Calculated properties

compound	symmetry	system	method	remark	nearest-neighbor Si-O distance (charge state +4) [Å]	nearest-neighbor Si-O distance (charge state +3) [Å]	nearest-neighbor Si-O distance (charge state +2) [Å]
orthorhombic ordered Mg₀.₅Zn₀.₅O	#26	interstitial silicon atom (Siᵢ), alloy with an ordered atomic arrangement	HSE	this charge state isn't settled	1.63	1.63	1.67